DFT results

MS2 run on ordered BaSn0.5Ge0.5 (#38) finished: volume = 36 Å³ per atom